Calculated properties

B4 magnesium oxide, [1-100], [0001] shear strain component = +3.6%
functional: r²SCAN+D4
static relative permittivity: 5.7
experiment: unstrained MgO (periclase, Fm-3m): static permittivity 9.8